First-principles data

| Compound | Symmetry | Method | Result |
|---|---|---|---|
| NiPdPt₂Si₄ | Pm | MACE-MPA-0 (machine-learned potential) | bulk modulus 163 GPa |
| Al₂W₃Ti₃C₄ | P3m1 | PET-OMat-S (machine-learned potential) | volume 12.3 Å³/atom |
| SnSi₅ | P3m1 | r²SCAN | energy of formation 0.11 eV/atom |
| ScInN2 | R-3m | PET-MAD-S 1.6 (machine-learned potential) | energy of formation -1.08 eV/atom |